Computed values

When Si replacing Ga neighboring a Ga monovacancy in gallium(III) arsenide (charge 0, Cs symmetry, local vibrational mode: the 3rd highest of 3) is calculated with HSE06 at r2SCAN's lattice (remark: the ground state's spin is unsure), the vibrational wavenumber in the harmonic approximation using a cell with 64 sites and a single k point is 364 1/cm.